DFT results

| Compound | Space group | System | Functional | Remark | Calculated smallest direct gap [eV] | Largest spin moment on one atom [μB] |
|---|---|---|---|---|---|---|
| CaOsRuO6 | P312 | cell parameters taken from SrOsRuO6 | HSE | doubtful | 1.611 | 2.050 |